Calculated properties

BaSiF6 (barium silicofluoride) in R-3m (+2% uniaxial strain along [0001]) was studied in HSE06 hybrid DFT, where its calculated smallest direct gap equals 9.925 eV, its energy relative to the unstrained cell equals 1.561 meV/atom and its uniaxial stress, positive in tension equals 1.797 GPa.

Within r2SCAN meta-GGA, Na4H4TeS3 in Cm is found to have a volume of 18.2 Å³ per atom.

Within MACE-MPA-0 (machine-learned potential), MgAg2TiS4 in I-4 is found to have a volume of 23.5 Å³ per atom.

Rb2InBiCl6 in R3 was studied in DFT (PBEsol), where its mean electronic relative permittivity equals 4.064 and its long-wavelength refractive index (mean over directions) equals 2.016.

VClBr3 in Pmn21 was studied in DFT-LDA, where its energy of formation equals -1.15 eV per atom.

Li2Tl2STe3 in C2 (+1% biaxial strain in the (001) plane) was studied in r2SCAN meta-GGA, where its volume equals 31.7 Å³ per atom.

Within BLYP, Sc4S3O3 in C2 (on the lattice of Ti4S3O3) is found to have a calculated band gap of 1.28 eV.

Mg2Hg3S5 in R-3m was studied in r2SCAN meta-GGA, where its energy of formation equals -0.69 eV per atom.

TaNbCN in Imm2 was studied in r2SCAN meta-GGA, where its resistivity at 300 K equals 48.4 μΩ cm.

InGaAl4P2Sb4 in Cm was studied in r2SCAN+SOC, where its mean electron mass equals 0.21 electron masses.

Within DFT (PBEsol), V2In in I4/mmm is found to have a density of states within about 0.2 eV of the Fermi level of 0.711 states/eV per atom, a mean Fermi velocity of 3.448 10⁵ m/s, a shear modulus (Hill average) of 91.11 GPa, a Young's modulus (Hill average) of 226.4 GPa, an elastic constant C11 of 249.2 GPa and an elastic constant C12 of 117.3 GPa.

NbCuNi6 in Cmmm (-2% biaxial strain in the (001) plane) was studied in r2SCAN meta-GGA (remark: without LO-TO splitting), where its top optical phonon equals 297 cm⁻¹.